According to ωB97X-D3(BJ), the gas-phase reaction Ru(cyclo[CHCHCHCHN])(EtCp) + Si(NH2)4 → Ru(EtCp)(NH2) + Si(NH2)3(cyclo[NCHCHCHCH]) (second reactant: a molecular model of an amino group; surface modeled: silicon nitride) has a newly formed Ru–N bond distance in product 1 of 1.91 Å, a Ru–N Mayer bond order in the first product (new bond) of 0.88, a Hirshfeld charge q(Ru) in the first product of 0.33 e, a length of the newly formed Si–N bond in the second product of 1.76 Å, a Mayer bond order of the second product's new silicon–nitrogen bond of 0.95 and a Si Hirshfeld charge (product 2) of 0.50 e.